{"formula": "volume diffusion of Cd in fcc Cu", "xc": "PBEsol", "remark": "the same calculation in r2SCAN missed its lab check", "energy penalty for substitutional occupancy by Cd relative to its most stable state there [eV]": 0.00, "energy of the Cd_Cu–v_Cu pair above the most favourable Cd configuration there [eV]": 1.01}